First-principles data

HISS predicts that interstitial hydrogen near the 4H-SiC(1-100)/SiO2 interface (site in a-SiO2 at 5.6 Å from interface no. 2, coordinated by 1 O in the +1 state and by 1 O in the -1 state) (remark: one site in one model; one charge is only metastable; includes a wider rearrangement of the stack; its rebonding leaves an atom further out short of a bond; involves a charge that breaks a bond of the interface's own; the H stays a proton, with its electrons on the stack's own atoms; not converged with the cell's size; its depth differs with its charge; the same calculation in HSE06 missed its lab check) has an Et − Ev (0/-1), 4H-SiC of -0.09 eV.